Computed values

an O vacancy with added H near the interface of amorphous La2O3 on amorphous SiO2 (6.1 Å into the amorphous La2O3 from interface 1) was studied in HSE (remark: one site in one model; the passivant doesn't stay bonded at the defect; includes a wider rearrangement of the stack; its depth differs with its charge; this method missed its lab check), where its thermodynamic charge-state transition energy (+3/+1) measured from the valence band top of amorphous La2O3 equals 2.93 eV.